Calculated properties

Compound; System; Functional; Remark; Result
hafnium at the Σ5 (210)[001] symmetric tilt grain boundary in bcc molybdenum; area per solute atom of 0.89 nm²; RPBE; the same calculation in r2SCAN missed its lab check; segregation energy from a substitutional site in bulk Mo (negative if bound) (most stable site) -0.55 eV
Hf segregated to the coincidence interface between Mo(001) and TiN(001); most compressed Mo site substituted (one solute per 0.79 nm²), 8:9 commensurate cells, misorientation 45°, TiN strains -0.7% and -0.7%; DFT-r2SCAN; "not checked against measurements; an idealized interface, with no sites tried inside the TiN"; segregation energy from a substitutional site in bulk Mo (negative if bound) 0.42 eV